Calculated properties

| Formula | Symmetry | Case | Method | Calculated bandgap [eV] |
|---|---|---|---|---|
| Mg2Cd2HgTe5 | Imm2 | (100) in-plane biaxial strain of +0.8% | DFT-r2SCAN | 1.38 |
| LaScCu2O2Te2 | P4mm | fixed YScCu2O2Te2 cell | DFT-HSE06 | 1.24 |